First-principles data

At the LDA level, Al$_{6}$P$_{2}$AsSb$_{3}$ in P3m1 shows a theoretical band gap of 0.24 eV. According to rev-vdW-DF2, Ge3Sn11 in R3m has a formation energy of 0.04 eV/atom. At the MACE-MPA-0 (machine-learned potential) level, SrPb$_{3}$O$_{4}$ in I4mm shows a formation energy of -1.58 eV/atom. According to PBEsol, VCo$_{3}$Al$_{2}$ in P4/mmm (-1.2% uniaxial strain along [001]) has a lowest optical phonon at the zone centre (negative if imaginary) of 154.2 cm⁻¹.